First-principles data

compound, symmetry, case, functional, remark, conduction band minimum below the vacuum level [eV], observed
pyrite-type FeTe2, Pa-3, "(001) surface, 12.4 Å film", HSE06, doubtful: this k-mesh is coarse for a metal, 4.26, -
LaLi3As2(10-10) surface, "P-3m1, trigonal", film 14.9 angstroms in thickness, r2SCAN+D3(BJ), -, 3.40, -
NaN3, R-3m, "(10-10) surface, 6.3 Å film", rev-vdW-DF2, -, 3.05, -
CdS, Pmmn, "(010) surface, 6.4 Å film", PBEsol, -, 4.21, CdS (P63mc): electron affinity = 4.5 eV (n-type)